DFT results

* Fr3CsBr4I4 (Amm2): SOGGA reciprocal of the direction-averaged inverse hole effective mass 0.711 m_e
* AlB₄P₄Sb (I-4, No. 82): DFT-LDA reciprocal of the direction-averaged inverse hole effective mass 0.398 m_e
* CaSb₂SnO₆ (R3, No. 146): TM (remark: doubtful) reciprocal of the direction-averaged inverse hole effective mass 6.746 m_e
* In₃P₂As (Pmm2, No. 25): GGA-PBEsol (remark: doubtful: the gap is so narrow that the bands may be inverted) reciprocal of the direction-averaged inverse hole effective mass 0.055 m_e
* PbMgCd₂Zn₂Se₆ (Cm, No. 8): HLE16 (remark: doubtful) reciprocal of the direction-averaged inverse hole effective mass 2.697 m_e
* K2MgCdAs2 (P-4m2): GGA-PBEsol (remark: doubtful) reciprocal of the direction-averaged inverse hole effective mass 0.497 m_e
* Pb₅ZnSe₆ (C2/m, No. 12): r²SCAN reciprocal of the direction-averaged inverse hole effective mass 0.348 m_e
* CdZn₃O₄ (P-43m, No. 215): WC (remark: doubtful: the gap is so narrow that the bands may be inverted) reciprocal of the direction-averaged inverse hole effective mass 0.173 m_e
* RbCsAg₃AuAs₂ (Cm, No. 8): GGA-PBEsol reciprocal of the direction-averaged inverse hole effective mass 0.277 m_e, VRH shear modulus G 5.85 GPa, polycrystalline Young's modulus (Hill) 16.48 GPa, VRH Poisson's ratio 0.407, polycrystalline longitudinal sound velocity 2.587 km/s
* Ag₂RbPS₄ (I-42m, No. 121): SOGGA reciprocal of the direction-averaged inverse hole effective mass 0.553 m_e, VRH shear modulus G 13.57 GPa, polycrystalline Young's modulus (Hill) 37.12 GPa, C11 79.05 GPa, C12 60.46 GPa
* Rb2LiIrI5Br (Cm): DFT-LDA (remark: doubtful) reciprocal of the direction-averaged inverse hole effective mass 2.010 m_e
* Si3GeCl8 (Pm): rVV10 reciprocal of the direction-averaged inverse hole effective mass 0.699 m_e, VRH shear modulus G 7.45 GPa, polycrystalline Young's modulus (Hill) 18.77 GPa, highest zone-center phonon frequency of the computed cell 575.8 cm^-1, SiCl₂–GeCl₂ mixing energy (Pnma endmembers as reference) 3.239 meV/atom, VRH Poisson's ratio 0.259